orthorhombic Co1 Ni3 Si8 [#65] (+2.25% biaxial strain parallel to (010)) was studied in DFT-r2SCAN, where its mean density of states in a window of roughly ±0.4 eV centred on EF equals 0.176 states/eV per atom and its average in-plane normal stress (+ tensile, − compressive) equals 4.420 GPa.